Simulation summary

compound & space group & theory & computed E$_{gap}$ [eV] \\
\hline
W$_{2}$N$_{3}$Cl$_{3}$ & Pm, #6 & HSE06 hybrid DFT & 1.28 \\